Simulation summary

substrate-free HfO$_{2}$ film 12 cation layers thick, cut parallel to the ($\bar{1}$01) plane of the monoclinic P21/c crystal, bare surfaces by r²SCAN+rVV10 (remark: not checked against measurements) => mean bond length in cation layer 1 (counted from the surface, mean of both faces) 2.064 Å, mean bond length in cation layer 2 (counted from the surface, mean of both faces) 2.122 Å, mean bond length in cation layer 3 (counted from the surface, mean of both faces) 2.130 Å, mean bond length in cation layer 4 (counted from the surface, mean of both faces) 2.126 Å, mean bond length in cation layer 5 (counted from the surface, mean of both faces) 2.126 Å, mean bond length in cation layer 6 (counted from the surface, mean of both faces) 2.126 Å
free-standing Hf$_{0.5}$Zr$_{0.5}$O$_{2}$ slab (parent phase: polar orthorhombic Pca21, orientation: (011), cation layers: 8), polarization along the c axis, alternating Hf/Zr layers, coverage of 2 H$_{2}$O per 37 Å² on each surface by r²SCAN+rVV10 (remark: not checked against measurements; it may have no barrier to the lower form; only metastable) => mean bond length in cation layer 1 (counted from the polarization's positive face) 2.113 Å, mean bond length in cation layer 2 (counted from the polarization's positive face) 2.145 Å, mean bond length in cation layer 3 (counted from the polarization's positive face) 2.118 Å, mean bond length in cation layer 4 (counted from the polarization's positive face) 2.126 Å, mean bond length in cation layer 5 (counted from the polarization's positive face) 2.119 Å, mean bond length in cation layer 6 (counted from the polarization's positive face) 2.131 Å
substrate-free ZrO$_{2}$ film 8 cation layers thick, cut parallel to the (111) plane of the monoclinic P21/c crystal, in-plane cell optimized, areas taken as A$_{0}$ (as cut), no surface passivation by r²SCAN+rVV10 (remark: not checked against measurements) => mean bond length in cation layer 1 (counted from the surface, mean of both faces) 2.112 Å, mean bond length in cation layer 2 (counted from the surface, mean of both faces) 2.134 Å, mean bond length in cation layer 3 (counted from the surface, mean of both faces) 2.135 Å, mean bond length in cation layer 4 (counted from the surface, mean of both faces) 2.136 Å
isolated slab of 6 cation layers cleaved from bulk brookite TiO$_{2}$ parallel to (100), indexed using lattice constants 9.2 × 5.4 × 5.1 Å, O-to-N exchange, 1 × (3 O out, 2 N in) per face per lateral cell of 28 Å² by r²SCAN+rVV10 (remark: not checked against measurements) => mean bond length in cation layer 1 (counted from the surface, mean of both faces) 1.905 Å, mean bond length in cation layer 2 (counted from the surface, mean of both faces) 2.000 Å, mean bond length in cation layer 3 (counted from the surface, mean of both faces) 1.942 Å